Formula  Symmetry  Case  Functional  Result
La2Sb  I4/mmm  biaxially strained by -1% in the (001) plane  PBE  density of states within about 0.2 eV of the Fermi energy 1.348 states/eV per atom; strain energy 1.895 meV/atom; average in-plane stress (tensile positive) -0.966 GPa
cubic GeTe  Fm-3m  -  HSE06  calculated minimum vertical band gap 0.553 eV
TiWRu2  P4/mmm  biaxially strained by -1.5% in the (001) plane  r2SCAN  calculated band gap 0.00 eV
antifluorite Na2Te  -  +2.4% [111] uniaxial strain  PW91  static dielectric constant ε0 8.0